crystal & symmetry & case & theory & remark & result \\
\hline
amorphous indium gallium oxide with an atomic In:Ga ratio of 3:1 & - & O atom (bonded to 3 In and 1 Ga; 3.46 Å from the defect) at an O vacancy holding two H (charge +2; as one H on metal and a hydroxyl; the missing O was bonded to 3 In and 1 Ga; nearest metals Ga at 2.0 Å, In at 2.1 Å, In at 2.2 Å, In at 2.4 Å and In at 3.6 Å) & HSE06 on r²SCAN geometries & such values missed their lab check; a learned potential made the glass & ¹⁷O quadrupolar coupling constant C_Q 2.73 MHz \\
TaC & Fm-3m & Be dissolved, chemical potentials bounded by the elemental phases or spontaneous vacancy formation, competing compounds not considered & PBEsol on r²SCAN geometries & the same calculation in r2SCAN missed its lab check; this route is in doubt & Ta-rich equilibrium activation enthalpy of diffusion via V_Ta, with its most stable site as the zero of energy 8.34 eV; activation energy for Ta-vacancy-mediated diffusion at equilibrium under C-rich conditions, referenced to the most stable site 7.21 eV \\
a-InGaZnO (In:Ga:Zn = 1:1:4) & - & O atom (bonded to 4 Zn; 3.71 Å from the defect) at an O vacancy holding one H (charge -1; as H on metal; the missing O was bonded to 1 Ga and 2 Zn; nearest metals Ga at 1.6 Å, Zn at 1.7 Å, Zn at 2.3 Å, Zn at 3.1 Å and Zn at 3.2 Å) & DFT-r2SCAN & such values missed their lab check; a learned potential made the glass; metals trap two of the electrons, and in HSE06 such forms are almost never as stable as charge +1 & ¹⁷O quadrupolar coupling constant C_Q -2.21 MHz; EFG asymmetry parameter η 0.54 \\
β-Si3N4(0001) with NH2 and NH coverages of 6.0 and 6.0 nm⁻² & - & band of the symmetric N-H stretch of weakly hydrogen-bonded NH2 bonded to Si (one mode per cell) at the reacting site after the step N-H* + N-Hf(NH2)3* → (N)2Hf(NH2)2* + NH3 (earlier: HfCl4 binds at N-H and loses Cl as HCl, then NH3 replaces the grafted group's Cl with NH2, releasing HCl (three times)), cell area 1.5 nm² & r²SCAN+rVV10 & not checked against measurements; the product may have lower forms & infrared intensity per cell for polarization perpendicular to the surface 1.5 km/mol \\